[BLYP] SrBi2O6 (space group P-31m, #162), P_O, substitution level 1/18 (remark: doubtful: it includes the strain energy of another functional's geometry): ΔE_sub = 0.72 eV
[SG4] Cu2GeTe3 (copper germanium telluride) (space group Cm, #8), Pt_Cu, substitution level 1/10 (remark: doubtful: it includes the strain energy of another functional's geometry): ΔE_sub = 0.29 eV
[r2SCAN meta-GGA] Pd2In3 (space group P-3m1), Mo substituting for In (11-fold site), 1 in 18 (remark: doubtful): ΔE_sub = 2.60 eV
[r2SCAN meta-GGA] PtPdGe4 (space group R-3m), Au substituting for Pt, 1 in 4: ΔE_sub = 1.46 eV
[DFT-LDA] W2FeB2 (space group P4/mbm), Al substituting for B, 1 in 12 (remark: doubtful: it includes the strain energy of another functional's geometry): ΔE_sub = 3.08 eV
[DFT (PBEsol)] Mg2YBiO6 (space group R3, #146), Sb_Bi, substitution level 1/4: ΔE_sub = -2.19 eV
[DFT-LDA] InGa7Te2Se6 (space group P1, #1), S_Te (next to 1 Ga and 2 In), substitution level 1/4 (remark: doubtful: it includes the strain energy of another functional's geometry): ΔE_sub = -1.06 eV
[rVV10] SnSe5 (space group C2/m), Pb substituting for Sn, 1 in 6: ΔE_sub = 0.84 eV